Within r2SCAN+U+rVV10, Cu$_2$AlBr$_6$ (copper aluminum bromide) (space group C2/m, no. 12) is found to have a distance to the convex hull of 49 meV per atom and a mass per unit volume of 4.14 g/cm^3.

Within r²SCAN, La12Co6In (space group Im-3) is found to have a 5s-projected electron count per In site in the occupied bands of 1.3, a centre of gravity of the occupied In 5s states with respect to the Fermi energy of -5.23 eV, a 5p-projected electron count per In site in the occupied bands of 2.2 and a centre of gravity of the occupied In 5p states with respect to the Fermi energy of -1.14 eV.

TiRhZn$_2$ intermetallic (space group F$\bar{4}$3m, no. 216) was studied in r²SCAN, where its ratio of absorption cross-section to particle volume for a small sphere suspended in water at wavelengths of 400 to 700 nm equals 13 μm²/μm³ and its ratio of absorption cross-section to particle volume for a small sphere suspended in water at wavelengths of 700 to 1350 nm equals 3.4 μm²/μm³.

La$_5$YS$_6$ (lanthanum yttrium sulfide) (space group C2/m, no. 12) was studied in r²SCAN, where its rigidity modulus equals 42.2 GPa, its Young's modulus equals 109 GPa, its Poisson's ratio ν equals 0.29, its mass per unit volume equals 5.45 g/cm^3, its bulk modulus of elasticity equals 86.3 GPa and its elastic anisotropy (universal index) equals 2.3.

Within r²SCAN, HfNi$_6$Si$_4$ (hafnium nickel silicide) (space group P$\bar{6}$m2, no. 187) is found to have an interband ε$_2$ at 0.5 eV of 47, an interband ε$_2$ at 0.75 eV of 39, an interband ε$_2$ at 1 eV of 24, an interband ε$_2$ at 1.25 eV of 23, an interband ε$_2$ at 1.5 eV of 22 and an interband ε$_2$ at 2 eV of 18.

Within r²SCAN, PuRhH$_4$ (plutonium rhodium hydride) (space group Cmcm, no. 63) is found to have a saturation magnetization of 1.10 T and a spin polarization at the Fermi level of 5 %.

Within r²SCAN, FeRhIrAl (space group F-43m) is found to have a saturation magnetization of 1.01 T and a spin polarization at the Fermi level of -51 %.

RbGaSbH (space group P3m1, no. 156) was studied in r2SCAN+rVV10, where its conduction-band effective mass equals 0.09 mₑ.

Sc3CuGe3 (space group C2/m) was studied in r²SCAN, where its rigidity modulus equals 64.8 GPa, its Young's modulus equals 160 GPa, its Poisson's ratio ν equals 0.24, its mass per unit volume equals 5.52 g/cm^3, its bulk modulus of elasticity equals 102 GPa and its elastic anisotropy (universal index) equals 0.10.

dittmarite-type NH$_4$CoPO$_4$·H$_2$O was studied in r2SCAN+U+rVV10, where its Bader volume averaged over N sites equals 16.5 Å^3, its Bader volume averaged over H sites equals 2.2 Å^3, its Bader volume averaged over Co sites equals 9.3 Å^3, its Bader volume averaged over P sites equals 2.8 Å^3 and its Bader volume averaged over O sites equals 14.8 Å^3.

SrIn$_2$Sn$_2$ intermetallic (space group R$\bar{3}$m, no. 166) was studied in r²SCAN, where its rigidity modulus equals 12.1 GPa, its Young's modulus equals 32.6 GPa, its Poisson's ratio ν equals 0.35, its mass per unit volume equals 6.14 g/cm^3, its bulk modulus of elasticity equals 34.2 GPa and its elastic anisotropy (universal index) equals 0.97.

Within r²SCAN, Sr2Ca3Pt4 (space group P21/c) is found to have a mean Bader effective charge Q$_B$ of Sr of 1.35 e, a mean Bader effective charge Q$_B$ of Ca of 1.35 e and a mean Bader effective charge Q$_B$ of Pt of -1.68 e.

NbPd$_9$Al$_2$ intermetallic (space group P4/mmm, no. 123) was studied in r²SCAN, where its mean Bader effective charge Q$_B$ of Nb equals 1.54 e, its mean Bader effective charge Q$_B$ of Pd equals -0.54 e and its mean Bader effective charge Q$_B$ of Al equals 1.66 e.

Ta$_5$Al$_4$ intermetallic (space group P6$_3$/mcm, no. 193) was studied in r²SCAN, where its density of electronic states at ε$_F$ equals 0.33 per eV per atom.

Within r²SCAN, TiVW$_4$ intermetallic (space group C2/m, no. 12) is found to have a ΔH$_f$ of -0.1 eV/atom.

Mg$_3$In$_{11}$ intermetallic (space group Immm, no. 71) was studied in r²SCAN, where its unscreened free-electron (Drude) plasma energy equals 6.16 eV, its lowest of the three principal unscreened plasma energies equals 4.94 eV, its lowest plasmon frequency equals 11.03 eV, its plasmonic quality factor −ε$_1$/ε$_2$ at 633 nm equals 1.6, its solar absorptivity of the opaque material equals 14 % and its VLT (10 nm film) equals 14 %.